Calculated properties

PBEsol ΔSCF on r2SCAN+rVV10 geometries run on TiSi₂(001) (Strukturbericht C54, clean surface), surface Si atom (bonded to 2 Si and 4 Ti, and to Si of the adsorbate; 0.1 Å above the adsorbate-free surface's top heavy atom) beside reacted SiMe2Cl2 (split into C2H6ClSi (on Si and Ti) and Cl (on Ti)), adsorbed at an areal density of 0.64/nm² (remark: its lab check passed, but had no case like this; the thin slab distorts; the surface is metastable, as it has a lower form; other products may be lower) finished: E_B(Si 2p3/2) (E_F = 0, calibrated to one experimental line) = 99.38 eV, Si 2p3/2 relative binding energy (substrate line set to zero) = 0.22 eV
PBEsol ΔSCF on r2SCAN+rVV10 geometries run on clean β-Si₃N₄(0001) surface, Si atom (in C4H9Si; bonded to 4 C) of reacted SiMe4 (split into C4H9Si (on Si) and 3 × H (on N)), adsorbed at an areal density of 0.67/nm² (remark: its lab check passed, but had no case like this; the surface is metastable, as it has a lower form; other products may be lower) finished: Si 2p3/2 binding energy (referenced to the vacuum level of the adsorbate-free surface, calibrated to one measured line) = 106.23 eV, Si 2p3/2 relative binding energy (substrate line set to zero) = -0.50 eV
HSE06 ΔSCF on r2SCAN+rVV10 geometries run on bare (-111) surface of monoclinic HfO₂, Si atom (in Cl3Si; bonded to 3 Cl, and to Hf of the surface) of the adsorbed product of the step SiCl3* → SiCl2* + Cl* (earlier: Si2Cl6 dissociates at its bond to SiCl3; SiCl3 = trichlorosilyl), adsorbed at an areal density of 0.76/nm² (remark: its lab check passed, but had no case like this; the product may have lower forms) finished: Si 2p3/2 binding energy (referenced to the vacuum level of the adsorbate-free surface, calibrated to one measured line) = 106.97 eV
PBEsol ΔSCF on r2SCAN+rVV10 geometries run on bare (010) surface of NiSi (space group Pnma, b < a and b < c), surface Si atom (bonded to 4 Ni, and to N of the adsorbate; level with the adsorbate-free surface's top heavy atom) beside intact adsorbed NMe3, adsorbed at an areal density of 0.89/nm² (remark: its lab check passed, but had no case like this; the thin slab distorts; the surface is metastable, as it has a lower form) finished: E_B(Si 2p3/2) (E_F = 0, calibrated to one experimental line) = 100.18 eV, Si 2p3/2 relative binding energy (substrate line set to zero) = 0.41 eV
PBEsol ΔSCF on r2SCAN+rVV10 geometries run on Si(100)-(2×1), with one Cl on each dimer atom, surface Si atom (bonded to 3 Si, and to F of the adsorbate; 2.0 Å below the adsorbate-free surface's top heavy atom) beside reacted TaF5 (turned into ClF5Ta (with Cl from the slab, on Si)), coverage 0.85 per nm² (remark: its lab check passed, but had no case like this; other products may be lower) finished: Si 2p3/2 binding energy (referenced to the vacuum level of the adsorbate-free surface, calibrated to one measured line) = 106.34 eV, Si 2p3/2 relative binding energy (substrate line set to zero) = 1.33 eV
PBEsol ΔSCF on r2SCAN+rVV10 geometries run on α-cristobalite SiO₂(101) surface with 4.9 F atoms per nm², surface Si atom (bonded to F and 3 O, and to N of the adsorbate; 1.2 Å below the adsorbate-free surface's top heavy atom) beside reacted Zr(NMe2)4 (split into C6H18FN3Zr (with F from the slab, on O and Si) and C2H6N (on Si)), adsorbed at an areal density of 0.61/nm² (remark: its lab check passed, but had no case like this; other products may be lower) finished: Si 2p3/2 binding energy (referenced to the vacuum level of the adsorbate-free surface, calibrated to one measured line) = 109.16 eV, Si 2p3/2 relative binding energy (substrate line set to zero) = -0.35 eV
r2SCAN ΔSCF on r2SCAN+rVV10 geometries run on Ge(100)-(2×1), with one OH and one H on each dimer, and every OH on the same side of the row, Si atom (in Cl3Si; bonded to 3 Cl, and to O of the surface) of reacted SiHCl3 (split into Cl3HOSi (with OH from the slab, with no bond to the surface) and H (on Ge)), coverage 0.78 per nm² (remark: its lab check passed, but had no case like this; other products may be lower) finished: Si 2p3/2 binding energy (referenced to the vacuum level of the adsorbate-free surface, calibrated to one measured line) = 108.31 eV
HSE06 ΔSCF on r2SCAN+rVV10 geometries run on clean Si₀.₅Ge₀.₅(100)-p(2×2) with buckled dimers, surface Si atom (bonded to 2 Ge and Si, and to Mo of the adsorbate; 0.5 Å below the adsorbate-free surface's top heavy atom) beside reacted Mo(CO)6 (split into C5MoO5 (on Ge and Si) and CO (on Si)), adsorbed at an areal density of 0.82/nm² (remark: its lab check passed, but had no case like this; one random arrangement of the alloy; other products may be lower) finished: Si 2p3/2 binding energy (referenced to the vacuum level of the adsorbate-free surface, calibrated to one measured line) = 104.03 eV, Si 2p3/2 relative binding energy (substrate line set to zero) = -0.19 eV